DFT results

wurtzite GaN doped with 4.17% Sb on the cation sites (fully relaxed, single Ga46Sb2N48 SQS) was studied in r2SCAN+rVV10, where its mean q_B(Ga) equals 1.66 e, its mean q_B(Sb) equals 1.54 e and its mean q_B(N) equals -1.66 e.
wurtzite GaN doped with 16.7% Y on the cation sites ((0001) film, in-plane biaxial strain +3%, a single quasi-random Ga40Y8N48 configuration) was studied in r2SCAN+rVV10, where its mean q_B(Ga) equals 1.63 e, its mean q_B(Y) equals 2.02 e and its mean q_B(N) equals -1.69 e.